According to DD-PBE0 on HSE06 geometries, a Ti–C defect pair (Ti_{Si}–C_{i}) in 4H-silicon carbide (4H polytype, charge +1, spin 1/2, on the quasi-cubic site of Si, about Cs symmetry, nucleus: Si with 4 C at 1.86 to 1.93 Å, 4.54 Å from the atom with the most spin) (remark: this charge is never the stable one; the isotropic part lacks core polarization) has an isotropic hyperfine interaction with the ²⁹Si nucleus of -34.7 MHz and a silicon-29 dipolar hyperfine coupling constant (A∥ − A_iso)/2 of -3.80 MHz.